Calculated properties

r²SCAN gives an O atom (bonded to 2 In and 2 Zn; 3.64 Å from the defect) at interstitial H (charge -1; as a hydroxyl; nearest metals Ga at 2.6 Å, In at 2.7 Å, In at 2.7 Å, In at 2.9 Å and Zn at 3.0 Å) in a-InGaZnO4 (low density, 5.24 g/cc) (remark: such values missed their lab check; a learned potential made the glass; metals trap two of the electrons, and in HSE06 such forms are almost never as stable as charge +1; includes a lasting rearrangement of the glass) an oxygen-17 quadrupolar coupling C_Q of 6.27 MHz and an electric field gradient asymmetry parameter of 0.44.